Calculated properties

With Stillinger-Weber (force field), we obtain for an isolated sheet of tungsten ditelluride (WTe2) (uniaxial strain ε_yy = +1.6%, y in-plane and ⊥ shortest lattice vector) an energy difference ΔE with respect to the unstrained lattice of 2.428 meV atom⁻¹ and an in-plane uniaxial stress (+ tensile, − compressive) of 1.312 N/m.
Calculations on Hf2Zr3CN4 in R-3m (-0.5% biaxial strain in the (0001) plane) with PET-MAD-S 1.6 (machine-learned potential) yield an energy difference ΔE with respect to the unstrained lattice of 0.749 meV atom⁻¹ and an average in-plane stress (tensile positive) of -1.988 GPa.
With DFT (LDA), we obtain for Ge2As2Te5 in P-3m1 (+2% uniaxial strain along [11-20]) an energy difference ΔE with respect to the unstrained lattice of 2.408 meV atom⁻¹ and a tension-positive uniaxial stress of 1.570 GPa.
Calculations on monoclinic ordered Zr0.5Ti0.5O2 in P21 (ε_[010] = -1.5%, uniaxial) with DFT (LDA) yield an energy difference ΔE with respect to the unstrained lattice of 2.151 meV atom⁻¹ and a tension-positive uniaxial stress of -4.324 GPa.